Computed values

According to r²SCAN, Mg4SnTe2Se3 [Cm] has an effective mass of electrons of 0.91 m_0.

At the BEEF-vdW level, neutral interstitial nitrogen in intermetallic AgZn$_{5}$Ga$_{4}$ [R$\bar{3}$m, #166] (pure-element reservoirs, 40-atom supercell) (remark: doubtful: it includes the strain energy of another functional's geometry) shows a formation energy of 1.58 eV.